DFT results

Task: estimate the r2SCAN result for Mn2Si (C2/m).
Answer: largest atomic moment 3.48 μB, magnetisation 1.47 T and size of the spin polarisation at Fermi level 19 %

Q: What does r2SCAN give for Cu6RhO8 (P-1)?
A: The computed band gap is 0.0 eV.

Task: estimate the r2SCAN result for Ir<sub>9</sub>Si<sub>5</sub> (P-3m1).
Answer: net moment 0.0 μB/atom

Task: estimate the r²SCAN+U with independent particles and HSE06's gap result for LiNiVO4 (P4122) (gap: HSE06, wavelength: 589, thickness: 500).
Answer: spread of the onset of absorption between polarisations 0.06 eV, absorption coefficient at 589 nm 0.00 per μm, limiting solar efficiency of a film 500 nm thick 0.1 %, electronic permittivity by independent particles 4.74 and Abbe number 20.0

Q: What does HSE06 give for BiO<sub>6</sub>SbSc<sub>2</sub> (R3)?
A: The computed least direct gap is 4.40 eV and the computed band gap with spin-orbit coupling is 4.14 eV.

Q: What does r²SCAN+rVV10 give for the (312) surface plane of Be<sub>4</sub>Se<sub>5</sub>Zn (I-4)?
A: The surface energy is 0.7 J/m2.

Q: What does the study of doping limits (r²SCAN+rVV10, against HSE06's band edges) give for CuAlSiSe4 (I-4)?
A: The p-type doping limit above the valence-band top is 0.39 eV, the n-type doping limit below the conduction-band bottom is 1.50 eV and the lower doping limit is 0.39 eV.

Task: estimate the r²SCAN+rVV10 result for MgCdS2 (P212121).
Answer: computed least direct gap 2.75 eV